DD-r²SCANH run on Li3VO4 (Pmn21) finished: Eg^dir − Eg (DD-r2SCANH) = 0.07 eV
DD-r²SCANH run on alpha-aluminium phosphate finished: Eg^dir − Eg (DD-r2SCANH) = 0.09 eV
DD-r²SCANH run on C2NF3 (Pnma) finished: Eg^dir − Eg (DD-r2SCANH) = 0.00 eV
DD-r²SCANH run on magnesium metasilicate (C2/m) finished: Eg^dir − Eg (DD-r2SCANH) = 0.05 eV
DD-r²SCANH run on magnesium fluorosilicate (R-3) finished: Eg^dir − Eg (DD-r2SCANH) = 0.00 eV
DD-r²SCANH with spin-orbit coupling run on NaTlBr4 (P2_12_12_1) finished: Eg^dir − Eg (DD-r2SCANH) = 0.00 eV
DD-r²SCANH with spin-orbit coupling run on chalcopyrite copper gallium selenide finished: Eg^dir − Eg (DD-r2SCANH) = 0.00 eV
DD-r²SCANH run on orthorhombic calcium titanium oxide finished: Eg^dir − Eg (DD-r2SCANH) = 0.00 eV
DD-r²SCANH run on aluminum nitride (P6_3/mmc) finished: Eg^dir − Eg (DD-r2SCANH) = 0.32 eV
DD-r²SCANH run on aluminum oxide (I4/m) finished: Eg^dir − Eg (DD-r2SCANH) = 0.05 eV
DD-r²SCANH with spin-orbit coupling run on CsBaBi (Pnma) finished: Eg^dir − Eg (DD-r2SCANH) = 0.00 eV
DD-r²SCANH run on Al3VO7 (R3) finished: Eg^dir − Eg (DD-r2SCANH) = 0.18 eV
DD-r²SCANH with spin-orbit coupling run on Tl2Ca2O5 (Cmc2_1) finished: Eg^dir − Eg (DD-r2SCANH) = 0.24 eV
DD-r²SCANH with spin-orbit coupling run on zinc aluminum selenide (P-42c) finished: Eg^dir − Eg (DD-r2SCANH) = 0.07 eV
DD-r²SCANH with spin-orbit coupling run on wurtzite cadmium telluride (P6_3mc) finished: Eg^dir − Eg (DD-r2SCANH) = 0.00 eV
DD-r²SCANH with spin-orbit coupling run on Lu2B4O9 (C2) finished: Eg^dir − Eg (DD-r2SCANH) = 0.26 eV